First-principles data

According to DFT-r2SCAN, copper sesquioxide (R3̄c, rhombohedral) has an average volume of copper atoms by Bader partitioning of 7.5 Å³ and an average volume of oxygen atoms by Bader partitioning of 10.6 Å³.
At the DFT-r2SCAN level, F₃K₂O₄SSb (P2₁2₁2₁, orthorhombic) shows an average volume of potassium atoms by Bader partitioning of 19.9 Å³, an average volume of antimony atoms by Bader partitioning of 19.3 Å³, an average volume of sulfur atoms by Bader partitioning of 3.6 Å³, an average volume of oxygen atoms by Bader partitioning of 17.2 Å³ and an average volume of fluorine atoms by Bader partitioning of 16.0 Å³.
According to DFT-r2SCAN, Ba₃IrO₆Sr (R3̄c, rhombohedral) has an average volume of barium atoms by Bader partitioning of 23.6 Å³, an average volume of strontium atoms by Bader partitioning of 16.8 Å³, an average volume of iridium atoms by Bader partitioning of 12.2 Å³ and an average volume of oxygen atoms by Bader partitioning of 14.1 Å³.
According to DFT-r2SCAN, Ti4Nb4Mo3 (C2/m) has an average volume of titanium atoms by Bader partitioning of 12.1 Å³, an average volume of niobium atoms by Bader partitioning of 18.8 Å³ and an average volume of molybdenum atoms by Bader partitioning of 20.6 Å³.
At the DFT-r2SCAN level, HInLi₂O₈P₂ (P2₁, monoclinic) shows an average volume of lithium atoms by Bader partitioning of 3.0 Å³, an average volume of indium atoms by Bader partitioning of 11.3 Å³, an average volume of hydrogen atoms by Bader partitioning of 1.2 Å³, an average volume of phosphorus atoms by Bader partitioning of 2.8 Å³ and an average volume of oxygen atoms by Bader partitioning of 15.8 Å³.
According to DFT-r2SCAN, AuTiZn₄ (P6/mmm, hexagonal) has an average volume of titanium atoms by Bader partitioning of 11.0 Å³, an average volume of gold atoms by Bader partitioning of 21.9 Å³ and an average volume of zinc atoms by Bader partitioning of 14.2 Å³.
At the r2SCAN+rVV10 level, Sr5P3 (P63/mcm) shows an average volume of strontium atoms by Bader partitioning of 21.5 Å³ and an average volume of phosphorus atoms by Bader partitioning of 40.3 Å³.
At the DFT-r2SCAN level, CrHfIr₂ (P4/mmm, tetragonal) shows an average volume of hafnium atoms by Bader partitioning of 11.6 Å³, an average volume of chromium atoms by Bader partitioning of 10.4 Å³ and an average volume of iridium atoms by Bader partitioning of 20.2 Å³.